First-principles data

Formula; Space group; Case; Theory; Surface energy [J/m²]
Cr2GeO5; C2/c; (11-2) surface; DFT (r2SCAN); 1.64
YSb₃S₄Br₄; Pm; (100)-oriented surface; DFT (r2SCAN); 0.10